First-principles data

We ran LDA on the neutral sulfur vacancy (VS) (site 3 of 3) in Pb$_{8}$S$_{5}$SeTe$_{2}$ (P2/m) (32-atom host supercell, chemical potentials taken from the elemental phases) (remark: doubtful: it includes the strain energy of another functional's geometry) and found that its defect formation energy is 2.7 eV. When a (11-20) slab of Ag$_{5}$Cu$_{3}$ (R3m) (4.2 Å thick film) is calculated with PET-OMat-S (machine-learned potential), the γ$_{surf}$ is 1.0 J/m^2. We ran MS0 on the (100) surface of TiVAs (P4/nmm) (10.6 Å film) and found that its average DOS within approximately ±0.2 eV of the Fermi level is 0.599 states/eV per atom. When Mo5S3Se7 (Cm) is calculated with LDA (remark: doubtful), the average electron effective mass is 0.63 m₀. We ran PBEsol on HfVBi (I4/mmm) and found that its average DOS within approximately ±0.4 eV of the Fermi level is 0.856 states/eV per atom, its DOS spin polarization near E$_{F}$ is -13.14 % and its largest local spin magnetic moment μ$_{spin}$ is 0.507 μ_B. When the (010) surface of Ca2CdBi2 (Cmc21) (17.5 Å film) is calculated with vdW-DF3-opt1, the ionization potential is 3.4 eV. We ran N12 on Y$_{7}$Co$_{2}$Te$_{2}$ (Imm2) and found that its average DOS within approximately ±0.4 eV of the Fermi level is 0.946 states/eV per atom. We ran HSE12s on the (0001) surface of Y2Pd6B (R-3m) (9.3 Å film) (remark: doubtful: it includes the strain energy of another functional's geometry) and found that its γ$_{surf}$ is 1.3 J/m^2. When the neutral indium vacancy (VIn) (site 5 of 8) in In$_{8}$N$_{7}$As (Pm) (32-atom host supercell, chemical potentials taken from the elemental phases) is calculated with MACE-MPA-0 (machine-learned potential) (remark: doubtful: the cell, or its vacuum, may be too small for this result), the defect formation energy is 3.8 eV. When Sc$_{5}$SbP$_{3}$Se (Cm) is calculated with r²SCAN, the mass per unit volume is 4.203 g cm⁻³, the mean NN distance is 2.647 angstrom, the unit cell dimension a is 12.19 angstrom, the unit-cell edge length b is 5.493 angstrom, the c-axis lattice parameter is 8.620 angstrom and the conventional unit cell angle β is 134.8 degrees. When a (100) slab of In$_{2}$PAs (Pca2$_{1}$) (7.3 Å thick film) is calculated with HSEsol, the ionization potential is 5.7 eV. When a (311) slab of Au$_{3}$Cu (Pm-3m) (7.2 Å thick film) is calculated with WC, the calculated bandgap energy is 0.0 eV. Measurements on bulk Au3Cu (ordered L1_2, Pm-3m) find a band gap of 0 eV (metallic, no gap).